a-Al2O3 with OH coverage of 7.2 nm⁻², surface Al atom (bonded to 5 O, and to F of the adsorbate; 1.9 Å below the adsorbate-free surface's top heavy atom) beside intact adsorbed XeF2, coverage 0.90 × 10¹⁴ cm⁻²
functional: r2SCAN on r2SCAN+rVV10 geometries
remark: one small patch, and a learned potential made the glass; the surface is metastable, as it has a lower form; at best metastable, as a reacted form is lower
Bader charge on Al in the ground state: 2.53 e
final-state Bader charge of Al, including the core-hole charge: 2.98 e